Calculated properties

Calculations on Be on Si's site next to S on C's site in 4H-SiC in P63mc (4H polytype, charge +1, spin 1/2, on the hexagonal site of Si and the quasi-cubic site of C, about C1 symmetry, nucleus: Si with 4 C at 1.87 to 1.89 Å, 1.87 Å from the atom with the most spin, the lower in isotropic coupling's size of 2 such) with PBEsol on HSE06 geometries yield a net spin on the atom (in its Voronoi cell) of 0.005 electrons.
With DD-PBE0 on HSE06 geometries, we obtain for a pair made of N on the O site and Nb on the Hf site in monoclinic hafnium(IV) oxide (charge +1, spin 1/2, on the O site with 3 Hf at a mean 2.08 Å, about C1 symmetry, nucleus: Hf with 6 O at 2.04 to 2.24 Å and 1 N at 2.17 Å, 2.17 Å from the atom with the most spin) (remark: this charge is never the stable one) a net spin on the atom (in its Voronoi cell) of 0.002 electrons.
With r²SCAN on HSE06 geometries, we obtain for Sr on La's site next to Y on La's site in hexagonal La2O3 in P-3m1 (charge 0, spin 1/2, about C1 symmetry, nucleus: La with 7 O at 2.37 to 2.76 Å, 4.42 Å from the atom with the most spin) (remark: a lower, rearranged state exists) a net spin on the atom (in its Voronoi cell) of 0.001 electrons.
Calculations on a pair made of La on the Al site and a native O interstitial in α-aluminum(III) oxide in R-3c, #167 (charge -1, spin 1/2, about C1 symmetry, nucleus: La with 10 O at 2.16 to 2.97 Å, part of the defect, 2.44 Å from the atom with the most spin) with r²SCAN on HSE06 geometries (remark: this charge is never the stable one) yield a net spin on the atom (in its Voronoi cell) of 0.005 electrons.
With DD-PBE0 on HSE06 geometries, we obtain for a pair made of a substitutional Au impurity and a substitutional Te impurity in elemental silicon-I (charge 0, spin 1/2, about Cs symmetry, nucleus: Si with 3 Si at 2.32 Å and 1 Au at 2.35 Å, 2.35 Å from the atom with the most spin) a net spin on the atom (in its Voronoi cell) of 0.015 electrons.
With HSE, we obtain for Tc on the Zr site in baddeleyite (zirconium(IV) oxide) (charge -3, spin 1, about C1 symmetry, nucleus: Zr with 7 O at 2.05 to 2.29 Å, 3.19 Å from the atom with the most spin) (remark: this charge is never the stable one; the ground state is unsure) a net spin on the atom (in its Voronoi cell) of 0.003 electrons, a net s spin on the atom (in its PAW sphere) of 0.002 electrons and a net d spin on the atom (in its PAW sphere) of 0.002 electrons.
Calculations on a pair made of C on the O site and N on the O site in hafnium zirconate in Pc, #7 (polar orthorhombic phase, Hf and Zr in alternate (001) planes, charge 0, spin 1/2, on the O site with 2 Hf and 2 Zr at a mean 2.19 Å and the O site with 2 Hf and 2 Zr at a mean 2.19 Å, about C1 symmetry, nucleus: Hf with 6 O at 2.03 to 2.39 Å and 1 C at 2.60 Å, 2.6 Å from the atom with the most spin) with HSE yield a net spin on the atom (in its Voronoi cell) of 0.048 electrons, a net s spin on the atom (in its PAW sphere) of 0.001 electrons, a net p spin on the atom (in its PAW sphere) of 0.003 electrons and a net d spin on the atom (in its PAW sphere) of 0.030 electrons.
With HSE, we obtain for a pair made of N on the O site and P on the Si site in hafnon (hafnium(IV) silicate) (charge -1, spin 1/2, about C1 symmetry, nucleus: Hf with 8 O at 2.17 to 2.30 Å, with the most spin) (remark: this charge is never the stable one) a net spin on the atom (in its Voronoi cell) of 0.660 electrons, a net s spin on the atom (in its PAW sphere) of 0.002 electrons, a net p spin on the atom (in its PAW sphere) of 0.004 electrons and a net d spin on the atom (in its PAW sphere) of 0.643 electrons.